Simulation summary

We ran PET-OMat-S (machine-learned potential) on Nb3VCo2Si4 (C2) and found that its cell volume per atom is 13.9 Å³/atom.